DFT results

compound & space group & method & remark & energy of mixing from NiFe and CoFe in the P4/mmm structure [meV/atom] \\
\hline
CoNi2Fe3 & C2/m & PBEsol+SOC & doubtful: the cell and its end members may not have kept one structure & 29.79 \\
Co2NiFe3 & C2/m & PBEsol+SOC & doubtful: the cell and its end members may not have kept one structure & 51.81 \\